- bare β-Si3N4(0001), C atom (bonded to O, and to N and Si of the surface) of intact adsorbed CO, coverage 0.67 per nm²: HSE06 ΔSCF on r2SCAN+rVV10 geometries (remark: not checked against measurements; the surface is metastable, as it has a lower form; less sure, as electrons probably drifted into a level that the hole pulls down) C 1s core-level shift (CLS) from the line of C bound to O in gas-phase CO -3.13 eV
- bare, unpassivated (110) RuAl, C atom (bonded to H, 2 C and Zr; one of 5 alike) of intact adsorbed ZrCp(NMe2)3, coverage 1.00 per nm²: RPBE ΔSCF on r2SCAN+rVV10 geometries (remark: not checked against measurements; the hole is probably overscreened in this small cell; a charge-transfer final state, so the main line may lie higher) core-level C 1s binding-energy shift (relative to C bonded to H, 2 C and Zr in gaseous ZrCp(NMe2)3, after adding the adsorbate-free surface's work function) -0.24 eV
- CH3/Si(111) (1 ML, atop), C atom (in CO2; bonded to 2 O, and to C of the surface) of reacted CO2 (turned into C2H3O2 (with CH3 from the slab, on Si)), coverage 0.87 per nm²: HSE06 ΔSCF on r2SCAN+rVV10 geometries (remark: not checked against measurements; other products may be lower; less sure, as electrons probably drifted into a level that the hole pulls down) shift in C 1s core ionisation energy relative to carbon attached to 2 O in CO2 gas -5.47 eV
- bare (100)-oriented germanium surface with asymmetric dimers in a primitive (2×2) pattern, C atom (bonded to 3 H and N; one of 2 alike) of intact adsorbed SiMe3(NMe2), coverage 0.78 per nm²: PBEsol ΔSCF on r2SCAN+rVV10 geometries (remark: not checked against measurements) ΔEB(C 1s) relative to C bound to one N and 3 H in gaseous (CH3)3SiN(CH3)2 -0.58 eV
- Ru(0001) (clean surface), C atom (bonded to H and 2 C, and to Ru of the surface; one of 4 alike) of intact adsorbed benzotriazole, coverage 0.99 per nm²: PBEsol ΔSCF on r2SCAN+rVV10 geometries (remark: not checked against measurements) core-level C 1s binding-energy shift (relative to C bonded to H and 2 C in gaseous benzotriazole, 1.38 and 1.39 Å from its heavy neighbours, after adding the adsorbate-free surface's work function) -1.28 eV
- Mo(110)-(2×1) with 0.5 ML of O in threefold hollow sites, C atom (bonded to 3 H and N; one of 2 alike) of intact adsorbed HNMe2, coverage 0.89 per nm²: RPBE ΔSCF on r2SCAN+rVV10 geometries (remark: not checked against measurements) core-level C 1s binding-energy shift (relative to C bonded to 3 H and N in gaseous HNMe2, after adding the adsorbate-free surface's work function) -0.70 eV
- Rh(111) (clean surface), C atom (in C4H9S; bonded to 2 H, C and S) of reacted BuSH (split into C4H9S (on Rh) and H (on Rh)), coverage 1.01 per nm²: r2SCAN ΔSCF on r2SCAN+rVV10 geometries (remark: not checked against measurements; other products may be lower) core-level C 1s binding-energy shift (relative to C bonded to 2 H, C and S in gaseous BuSH, after adding the adsorbate-free surface's work function) -1.34 eV, initial-state part of the C 1s shift (relative to C bonded to 2 H, C and S in gaseous BuSH, after adding the adsorbate-free surface's work function) 1.45 eV, final-state (screening) part of the C 1s shift (relative to C bonded to 2 H, C and S in gaseous BuSH, after adding the adsorbate-free surface's work function) -2.79 eV
- amorphous SiO2 with 4.1 OH per nm², C atom (bonded to 2 N, and to Si of the surface) of intact adsorbed 1,3-dimethylimidazol-2-ylidene, coverage 0.69 per nm²: HSE06 ΔSCF on r2SCAN+rVV10 geometries (remark: not checked against measurements; one small patch, and a learned potential made the glass; the surface is metastable, as it has a lower form; at best metastable, as a reacted form is lower) core-level C 1s binding-energy shift (relative to C bonded to 2 N in gaseous IMe) 2.10 eV
- Cu(111) (clean surface), C atom (bonded to 3 H and C) of intact adsorbed EtSH, coverage 1.14 per nm²: RPBE ΔSCF on r2SCAN+rVV10 geometries (remark: not checked against measurements; the hole is probably overscreened in this small cell) core-level C 1s binding-energy shift (relative to C bonded to 3 H and C in gaseous EtSH, after adding the adsorbate-free surface's work function) -1.09 eV
- bare, unpassivated (100) TiN, C atom (bonded to H and 2 N; C-N 1.33 to 1.35 Å) of intact adsorbed 1,2,4-triazole, coverage 0.86 per nm²: RPBE ΔSCF on r2SCAN+rVV10 geometries (remark: not checked against measurements) core-level C 1s binding-energy shift (relative to C bonded to H and 2 N in gaseous triazole, 1.32 and 1.36 Å from its heavy neighbours, after adding the adsorbate-free surface's work function) -2.97 eV
- Ir(111) (clean surface), C atom (bonded to 3 H and C; one of 2 alike) of intact adsorbed acetone, coverage 0.98 per nm²: PBEsol ΔSCF on r2SCAN+rVV10 geometries (remark: not checked against measurements) core-level C 1s binding-energy shift (relative to C bonded to 3 H and C in gaseous acetone, after adding the adsorbate-free surface's work function) -0.87 eV
- clean α-Al2O3(0001) slab, C atom (bonded to N and 2 C; C-N 1.36 Å, C-C 1.40 to 1.41 Å) of intact adsorbed benzotriazole, coverage 0.73 per nm²: r2SCAN ΔSCF on r2SCAN+rVV10 geometries (remark: not checked against measurements) core-level C 1s binding-energy shift (relative to C bonded to N and 2 C in gaseous benzotriazole, 1.38, 1.40 and 1.41 Å from its heavy neighbours) -0.27 eV, initial-state part of the C 1s shift (relative to C bonded to N and 2 C in gaseous benzotriazole, 1.38, 1.40 and 1.41 Å from its heavy neighbours) 0.52 eV, final-state (screening) part of the C 1s shift (relative to C bonded to N and 2 C in gaseous benzotriazole, 1.38, 1.40 and 1.41 Å from its heavy neighbours) -0.79 eV